First-principles data

| crystal | space group | case | method | surface energy [J m⁻²] |
|---|---|---|---|---|
| Heusler Fe$_{2}$CrAl | - | (1 1 1) facet | DFT-r2SCAN | 2.71 |
| Hf$_{3}$Zr | P6$_{3}$/mmc | (20$\bar{2}$1) facet | DFT-r2SCAN | 1.91 |
| BaCdGa$_{3}$ | I$\bar{4}$m2 | (1 1 2) facet | DFT-r2SCAN | 0.74 |
| Ga$_{3}$BO$_{6}$ | Pnma | (2 1 1) facet | DFT-r2SCAN | 1.33 |